Calculated properties

AlGe8Sb in Pmn21, No. 31 by r²SCAN+rVV10 → inverse effective dielectric constant (1/ε_∞ − 1/ε_0) for carrier cooling 0.0009